First-principles data

Q: What does DFT-r2SCAN give for Ru3Rh2CoAl6(001) surface (Immm) (6.3 Å slab)?
A: The DOS within ~0.2 eV of EF is 0.514 states/eV per atom.

Q: What does DFT-PBEsol give for V_Al⁰ (site 5 of 5) in InGa2Al5N8 (P3m1) (64-atom host supercell, chemical potentials taken from the elemental phases)?
A: The energy of formation is 8.62 eV.

Task: estimate the DFT-PBEsol result for Pt5Ge(110) surface (C2/m) (8.9 Å slab).
Answer: vacuum work function 5.47 eV

Q: What does DFT-HSE06 give for Nb_Ta in BaTa2As2O11 (R-3m) (x_Nb = 25%)?
A: The lattice constant a is 5.451 Å, the c-axis lattice parameter is 29.14 Å, the avg. dopant–NN distance (6 neighbors) is 1.964 Å and the relative change in volume per atom is -0.096 %.

Task: estimate the DFT-HSE06 result for Cr_Mn in beta-Mn3Al9Si (1 out of 6) (remark: doubtful: the moment doesn't fit the electron count, so bands are partly filled on this k-mesh).
Answer: calculated energy of the lowest unoccupied state relative to the highest occupied state 0.000 eV, total magnetization of the cell 10.5 μ_B and highest spin magnetic moment among all atomic sites 2.584 μ_B

Task: estimate the PET-OMAD-S (machine-learned potential) result for TiRh8(110) surface (I4/mmm) (5.7 Å slab).
Answer: surface energy per unit area 2.32 J/m²

Task: estimate the r2SCAN+rVV10 result for Se_Te (site 5 of 7) in Bi2Sb4S2Te7 (P3m1) (1 out of 21).
Answer: calculated max. energy gap near EF 0.279 eV and calculated energy of the lowest unoccupied state relative to the highest occupied state 0.279 eV

Q: What does DFT-r2SCAN give for V_Sc⁰ (next to 4 Cu and 8 Sc) in Sc5Cu2 (C2/c) (calculated in a cell of 28 atoms)?
A: The average outward breathing displacement of the defect's nearest neighbours is -0.066 Å and the maximum displacement of a host atom from its unrelaxed position is 0.486 Å.

Task: estimate the DFT-HSE06 result for pyrite PdN2(001) surface (Pa-3) (12.1 Å slab) (remark: doubtful: it includes the strain energy of another functional's geometry).
Answer: surface energy per unit area -2.68 J/m²

Q: What does rMS-RPBEl give for Y_Pd⁰ in YPd2Al (P6_3/mmc) (32-atom host supercell, chemical potentials taken from the elemental phases) (remark: doubtful: it includes the strain energy of another functional's geometry)?
A: The energy of formation is 2.96 eV.

Task: estimate the DFT-HSE06 result for the (10-10) surface of Hf3PtCu2Zn3 (P-62m) (17.7 Å film) (remark: doubtful: it includes the strain energy of another functional's geometry).
Answer: surface energy per unit area 2.12 J/m²

Task: estimate the DFT-r2SCAN result for La_Nb (12-fold site) in Nb5Te4 (I4/m) (1 out of 15).
Answer: DOS within ~0.4 eV of EF 0.636 states/eV per atom

Task: estimate the DFT-r2SCAN result for Ta2Pt2SiGe (Pm).
Answer: S-wave velocity of the polycrystalline material 2.345 km/s and Debye temperature derived from elastic moduli 311.8 K

Task: estimate the DFT-r2SCAN result for La2Pt2Si3Ge (Amm2).
Answer: volume per atom 20.0 A^3/atom

Q: What does BLYP give for a slab model of the (100) surface of BaPdSn3 (thickness ≈ 10 Å, Pt substituted for the outermost Pd)?
A: The vacuum work function is 3.10 eV.

Task: estimate the DFT-HSE06 result for Zr_Pt in L12 CrPt3 (Pm-3m) (1 out of 24) (remark: doubtful).
Answer: total magnetization of the cell 29.58 μ_B

Q: What does DFT-HSE06 give for the (11-20) surface of CoPdNi2 (P-6m2) (5.1 Å film) (remark: doubtful: the run may have ended in a false, metastable or unconverged electronic or spin state)?
A: The net magnetic moment μ is 1.03 μB/atom.

Q: What does DFT-HSE06 give for Hf substituting for Ti in Ti3Ni2Au3 (P-62m) (1 in 9) (remark: doubtful: it includes the strain energy of another functional's geometry)?
A: The ΔE_sub is -0.32 eV.

Q: What does DFT-r2SCAN give for vanadium on the Hf site in HfTiNi2Ge4 (P4mm) (1 out of 4)?
A: The lattice constant a is 3.716 Å, the c-axis lattice parameter is 8.612 Å, the avg. dopant–NN distance (12 neighbors) is 2.815 Å and the relative change in volume per atom is -1.805 %.

Task: estimate the DFT-r2SCAN result for Ti3Cu4Si4 (Immm).
Answer: volume per atom 13.5 A^3/atom

Q: What does PET-OMAD-S+D3(BJ) (machine-learned potential) give for BeZnTe2 (I-42d)?
A: The formation energy per atom is -0.30 eV per atom.

Q: What does DFT-r2SCAN give for the (100) surface of W2CoPt (I4/mmm) (3.8 Å film)?
A: The DOS within ~0.2 eV of EF is 0.980 states/eV per atom.

Q: What does DFT-PBEsol give for YPtZnAl2(100) surface (I4mm) (8.2 Å slab)?
A: The vacuum work function is 4.24 eV.

Task: estimate the DFT-HSE06 result for Pb_Ga (site 2 of 3) in In2Ga3AlP6 (Pm) (1 out of 6).
Answer: calculated energy of the lowest unoccupied state relative to the highest occupied state 0.000 eV